DFT results

formula; space group; functional; magnetic moment per atom [Bohr magnetons per atom]; observed
FeAlO3; R-3, no. 148; r2SCAN+U; 0.00; FeAlO3 (orthorhombic, Pna21): saturation moment per atom = 0.08 μB (powder, approximate, spontaneous magnetization per Fe)